First-principles data

Crystal; Space group; Theory; Net moment [μB per atom]
NiPt4; I4/m; r2SCAN meta-GGA; 0.50